First-principles data

largely disordered LuRh deposited on a-HfO2, with 4.5 interfacial O atoms per nm² / r2SCAN meta-GGA (remark: a learned potential made the glass) / Φ_m of the separated electrode: 3.833 eV
largely disordered MoPb on amorphous HfO2 with 4.5 O/nm² between them / r2SCAN meta-GGA (remark: a learned potential made the glass) / Φ_m of the separated electrode: 4.544 eV
crystalline Ti3WC4 deposited on a-Al2O3 / r2SCAN meta-GGA (remark: a learned potential made the glass) / Φ_m of the separated electrode: 3.772 eV / unrelaxed work of adhesion: 0.934 J m⁻²
crystalline W3AlN4 deposited on a-HfSiO4, with 4.5 interfacial O atoms per nm² / r2SCAN meta-GGA (remark: a learned potential made the glass) / Φ_m of the separated electrode: 5.249 eV